Calculated properties

Formula & Space group & Functional & Drude plasma energy ħω_p [eV] \\
\hline
rhombohedral AgPbO2 & R-3m & r2SCAN, from the optical spectrum & 2.43 \\